First-principles data

BN [P-6m2] by LDA (remark: doubtful: it includes the strain energy of another functional's geometry) => relative total energy (P63/mmc phase taken as zero) -2.14 meV per atom